{"formula": "InGa4As3Sb2", "sg": "R3m", "xc": "PET-OMAD-S (machine-learned potential)", "formation energy [eV/atom]": -0.19}
{"formula": "Au₃Sn₂Bi₂", "sg": "C2/m, No. 12", "xc": "PET-MAD-S 1.6 (machine-learned potential)", "formation energy [eV/atom]": -0.06}